Calculated properties

tricarbonyl(2,3-dimethylbutadiene)ruthenium adsorbed on α-cristobalite SiO2(101) with 2.4 OSiMe3 and 2.4 OH per nm², molecular adsorption, coverage 0.61 nm⁻² by RPBE-D3//r2SCAN+rVV10 (remark: not checked against measurements; distant slab atoms move, so it may depend on the cell's size; one of several forms of this termination) -> adsorption energy (negative if bound) -0.62 eV